We ran LDA on FeHfInRh [F-43m] and found that its DOS near EF (about ±0.4 eV) is 0.526 states/eV per atom.

When Ti6VCrMn8 [I4/mmm] is calculated with GGA-PBEsol, the DOS near EF (about ±0.4 eV) is 0.910 states/eV per atom.

We ran r2SCAN+SOC on CeFe2Ga3 [P6/mmm] (remark: doubtful) and found that its DOS near EF (about ±0.4 eV) is 1.131 states/eV per atom, its maximum site-projected spin moment is 2.536 μB and its maximum absolute local orbital moment is 0.318 μB.

We ran r²SCAN on As4Ca5Ga2 [Cmce] and found that its DOS near EF (about ±0.4 eV) is 0.119 states/eV per atom.

We ran HSEsol on Ru6Si5W [Cmmm] and found that its DOS near EF (about ±0.4 eV) is 0.450 states/eV per atom.

We ran HSE on CoPd2 [Cmcm] (↑↑↓↓ spin order) and found that its DOS near EF (about ±0.4 eV) is 0.314 states/eV per atom, its DOS spin polarization near EF is -2.26 %, its maximum site-projected spin moment is 2.528 μB and its ΔE with respect to the parallel-spin start is 48.13 meV per Co atom.

When Au2CoIn [Pmmm] is calculated with GGA-PBEsol, the DOS near EF (about ±0.4 eV) is 0.825 states/eV per atom, the maximum site-projected spin moment is 0.599 μB, the spin-orbit-induced magnetic anisotropy energy (positive for an easy axis) is -0.011 meV/atom, the magneto-crystalline anisotropy energy (MAE) per volume (positive values favour an easy axis) is -0.107 MJ/m³, the orbital magnetic moment of the most magnetic element is 0.040 μB and the Hill shear modulus is 46.37 GPa.

When RbK2P [P4/mmm] (P4/mmm order with 33% unlike pairs) is calculated with GGA-PBEsol, the DOS near EF (about ±0.4 eV) is 0.677 states/eV per atom and the ΔE vs. Fm-3m order is 244.0 meV/atom.

We ran r²SCAN on As3Ba5 [P63/mcm] (+1.5% biaxial strain parallel to (0001)) and found that its DOS near EF (about ±0.4 eV) is 0.375 states/eV per atom, its strain energy per atom is 3.676 meV/atom and its mean in-plane normal stress in the tension-positive convention is 1.063 GPa.

We ran BLYP on AuIn4La12Pd [P-62m] (-2.25% biaxial strain parallel to (0001)) and found that its DOS near EF (about ±0.4 eV) is 1.326 states/eV per atom.

When Au6BiIn5 [R32] (under uniaxial strain of +3% in the [1-100] direction) is calculated with OFR2, the DOS near EF (about ±0.4 eV) is 0.374 states/eV per atom.

When In12C2P3N [P1] (-1.2% biaxial strain in the (001) plane) is calculated with GGA-PBEsol, the DOS near EF (about ±0.4 eV) is 0.273 states/eV per atom, the strain energy per atom is 1.607 meV/atom and the mean in-plane normal stress in the tension-positive convention is -1.109 GPa.

When CoMoSi [Pnma] is calculated with r2SCAN-L, the DOS near EF (about ±0.4 eV) is 0.840 states/eV per atom.

We ran LDA on B3Fe4 [C2/c] and found that its DOS near EF (about ±0.4 eV) is 0.635 states/eV per atom, its DOS spin polarization near EF is -32.97 % and its maximum site-projected spin moment is 1.861 μB.

We ran GGA-PBEsol on IrMn3RhSe8 [Cm] (under 1 GPa pressure) (remark: not the ground state) and found that its DOS near EF (about ±0.4 eV) is 0.496 states/eV per atom, its DOS spin polarization near EF is -1.61 % and its maximum site-projected spin moment is 4.066 μB.

We ran LDA on MnNiZn6 [I4/mmm] (under 12 GPa pressure) and found that its DOS near EF (about ±0.4 eV) is 0.392 states/eV per atom and its maximum site-projected spin moment is 1.965 μB.